First-principles data

| compound | functional | remark | result |
|---|---|---|---|
| decomposition of surface-bound N2O to surface-bound NO and nitrogen adatom on Ru(0001) | optB88-vdW//rev-vdW-DF2 | the same calculation in rev-vdW-DF2 missed its lab check | activation barrier relative to the adsorbed reactant 0.07 eV; E_TS relative to the gas-phase reactant -1.15 eV |
| C2H5* → CH3* + CH2* on Mo(111) | RPBE//rev-vdW-DF2 | - | activation barrier relative to the adsorbed reactant 1.04 eV |